First-principles data

According to r2SCAN+rVV10 on r2SCAN geometries, one impact of a neutral 25 eV Ar atom on amorphous Al₂O₃ with fluorine, reconstructed (θ = 0°, impact point 0.1 Å from the topmost atom, F, trajectory 0.07 Å from F sitting 1.3 Å above the top and 0.98 Å from top-level Al, T = 0 K, at the instant of maximum force on the projectile) (remark: not checked against measurements; one trajectory, not a mean; a learned potential made the glass) has a potential energy V (zero for the slab at rest with the projectile far away) of 9.98 eV.

At the HSE level, Hg on In's site in bixbyite In2O3 [Ia-3] (charge 0, spin 1/2, on the In site with 6 O at a mean 2.19 Å, about C2 symmetry, nucleus: In with 6 O at 2.14 to 2.23 Å, 4.35 Å from the atom with the most spin, mean of 2 alike) (remark: the isotropic part lacks core polarization) shows a ¹¹⁵In HFC tensor principal value closest to zero of -29.3 MHz, a ¹¹⁵In A-tensor principal component (middle in magnitude) of -29.7 MHz and a largest-magnitude principal value of the ¹¹⁵In hyperfine tensor of -30.9 MHz.

At the r2SCAN+rVV10 level, polar orthorhombic (Pca21) HfO₂ with Al on 3.12% of the cation sites and H on 1.56% of the anion sites (zero pressure, single Hf₃₁AlO₆₃H SQS realization, uniform (no nucleation or domain walls) switching via Pbcm with through-plane O displacement past the cations) (remark: not checked against measurements) shows a polarization switching barrier of 164.1 meV per formula unit, an energy of the switched state relative to the initial state, with the dopant sites unchanged of 18.3 meV per formula unit and a spontaneous polarization Ps (half the switched charge along c) of 70.6 μC/cm2.

At the r2SCAN+rVV10 level, an N atom (bonded to 2 C and Sn, and to Si of the surface) of intact adsorbed Sn(NMe2)4 on SiO₂(101) (α-cristobalite, 4.9 F nm⁻²) (areal coverage of 0.61 per square nanometer) shows a length of the shortest nitrogen–carbon bond of 1.48 Å, a d_max(N–C) of 1.49 Å, a N-Sn bond distance of 2.16 Å, an adsorbate–substrate bond distance d(N–Si) of 1.99 Å and a height relative to the topmost heavy atom of the surface before adsorption of 0.6 Å.

According to TASK, substitutional nitrogen (N_O) with additional hydrogen near the a-Al₂O₃/a-InGaZnO₄ heterointerface (6.5 Å into the a-InGaZnO₄ from interface 1) (remark: one site in one model; a metastable level in HSE06; the glass itself may hold the carrier; the passivant doesn't stay bonded at the defect; includes a wider rearrangement of the stack; an unsure charge correction; its depth differs with its charge; the same calculation in HSE06 missed its lab check) has a trap energy ET − EV for the +6/+5 transition, with respect to the a-InGaZnO₄ valence band of 1.60 eV and a trap energy ET − EV for the +5/+4 transition, with respect to the a-InGaZnO₄ valence band of 0.30 eV.

According to PBEsol on HSE06 geometries, substitutional C on the O site adjacent to substitutional Sr on the Zr site (C(O)–Sr(Zr)) in m-zirconia (charge -1, spin 1/2, on the O site with 3 Zr at a mean 2.09 Å, about C1 symmetry, nucleus: Zr with 7 O at 2.05 to 2.27 Å, 3.13 Å from the atom with the most spin) (remark: the isotropic part lacks core polarization) has an axial hyperfine parameter b of ⁹¹Zr (defined by A∥ = a + 2b) of -2.38 MHz.

According to HSE, N on O's site next to a vacancy of O in monoclinic HfO2 [P21/c] (on the O site with 3 Hf neighbours at a mean 2.08 Å and the O site with 3 Hf neighbours at a mean 2.08 Å, net spin 0 μB at charge +3 and 1 μB at charge +2, in a metastable form at charge +2) (remark: one charge is never the lowest (negative U)) has a mass-weighted atomic displacement between the relaxed +3 and +2 charge states of 3.62 amu^½ Å and a ΔR_max between charge states +3 and +2 of 0.22 Å.

According to PBE0-D3(BJ) on r2SCAN+rVV10 geometries, the reaction Si-O + CH3OH → Si-OCH3 + H-O of one molecule with one Si-O bond in porous organosilicate glass (SiCOH) with two methyl groups to three Si (modelled as Si27C18O45H54) (at one 1.63 Å bond picked for a low product, with the attacked Si bonded to 3 O and 1 C, and the leaving O to 2 Si at an angle of 138° to the bond) (remark: the glass is a bond-switching model; the highest of 2 saddles; a higher saddle may lie on the way) has a computed band gap Eg at Γ for the transition structure of 7.03 eV.